DFT results

Crystal  Space group  Method  Result
ZrGeSb  P4/nmm  r2SCAN  solar absorptance of a flat surface 49 %; plasmonic FOM (−Re ε/Im ε) at 532 nm 0.00; R(532 nm) 50 %; daylight transmittance at a film thickness of 10 nm 20 %; reflectance difference between polarizations at 532 nm 0 points
Au2GaAl3  R3m  r2SCAN  solar absorptance of a flat surface 30 %; plasmonic FOM (−Re ε/Im ε) at 633 nm 0.91; R(633 nm) 57 %; daylight transmittance at a film thickness of 10 nm 55 %; reflectance difference between polarizations at 633 nm 0 points; ωp,mid/ωp,max (principal values) 1
CaPdSb  Pnma  r2SCAN  solar absorptance of a flat surface 55 %; plasmonic FOM (−Re ε/Im ε) at 633 nm 0.00; R(633 nm) 25 %; daylight transmittance at a film thickness of 10 nm 45 %
Sc6Ru7Al16  Fm-3m  r2SCAN  solar absorptance of a flat surface 41 %; plasmonic FOM (−Re ε/Im ε) at 633 nm 0.27; R(633 nm) 52 %; daylight transmittance at a film thickness of 10 nm 33 %; reflectance difference between polarizations at 633 nm 0 points; ωp,mid/ωp,max (principal values) 1
Au4Cd  I4/m  r2SCAN  solar absorptance of a flat surface 18 %; plasmonic FOM (−Re ε/Im ε) at 633 nm 5.46; R(633 nm) 91 %; daylight transmittance at a film thickness of 10 nm 57 %; reflectance difference between polarizations at 633 nm 1 points; ωp,mid/ωp,max (principal values) 1
SrAs2  I4/mmm  r²SCAN+rVV10  solar absorptance of a flat surface 33 %; plasmonic FOM (−Re ε/Im ε) at 633 nm 4.15; R(633 nm) 69 %; daylight transmittance at a film thickness of 10 nm 63 %; reflectance difference between polarizations at 633 nm 73 points; ωp,mid/ωp,max (principal values) 1
1T'-TaTe2  C2/m  r²SCAN+rVV10  solar absorptance of a flat surface 56 %; plasmonic FOM (−Re ε/Im ε) at 633 nm 0.00; R(633 nm) 42 %
BaPtIn2  Cmcm  r2SCAN  solar absorptance of a flat surface 43 %; plasmonic FOM (−Re ε/Im ε) at 633 nm 0.18; R(633 nm) 54 %; daylight transmittance at a film thickness of 10 nm 30 %; reflectance difference between polarizations at 633 nm 6 points
RhTe (rhodium monotelluride)  Fm-3m  r2SCAN  solar absorptance of a flat surface 24 %; plasmonic FOM (−Re ε/Im ε) at 633 nm 0.96; R(633 nm) 70 %; visible light transmittance of a 10 nm thick film 31 %
LiZn2  Cmcm  r2SCAN  solar absorptance of a flat surface 28 %; plasmonic FOM (−Re ε/Im ε) at 250 nm 1.82; R(250 nm) 72 %; daylight transmittance at a film thickness of 10 nm 25 %; reflectance difference between polarizations at 250 nm 6 points
Y3Pd4  R-3  r2SCAN  solar absorptance of a flat surface 42 %; plasmonic FOM (−Re ε/Im ε) at 633 nm 0.36; R(633 nm) 55 %; daylight transmittance at a film thickness of 10 nm 38 %; reflectance difference between polarizations at 633 nm 0 points; ωp,mid/ωp,max (principal values) 0.92
SrCu4P2  R-3m  r2SCAN  solar absorptance of a flat surface 57 %; plasmonic FOM (−Re ε/Im ε) at 532 nm 0.00; R(532 nm) 45 %; daylight transmittance at a film thickness of 10 nm 28 %; reflectance difference between polarizations at 532 nm 2 points; ωp,mid/ωp,max (principal values) 1
SrNiSn3  I4mm  r2SCAN  solar absorptance of a flat surface 39 %; plasmonic FOM (−Re ε/Im ε) at 532 nm 0.40; R(532 nm) 61 %; daylight transmittance at a film thickness of 10 nm 19 %; reflectance difference between polarizations at 532 nm 11 points
Li2Cd2Zn  R-3m  r2SCAN  solar absorptance of a flat surface 29 %; plasmonic FOM (−Re ε/Im ε) at 250 nm 2.07; R(250 nm) 73 %; daylight transmittance at a film thickness of 10 nm 33 %; reflectance difference between polarizations at 250 nm 3 points
Mo2ReSiC  Cmcm  r2SCAN  solar absorptance of a flat surface 38 %; plasmonic FOM (−Re ε/Im ε) at 450 nm 0.10; R(450 nm) 53 %; reflectance difference between polarizations at 450 nm 14 points
Li2Hg3PbBi4  P4/mmm  r2SCAN  solar absorptance of a flat surface 16 %; plasmonic FOM (−Re ε/Im ε) at 633 nm 1.68; R(633 nm) 82 %; daylight transmittance at a film thickness of 10 nm 24 %; reflectance difference between polarizations at 633 nm 3 points; ωp,mid/ωp,max (principal values) 1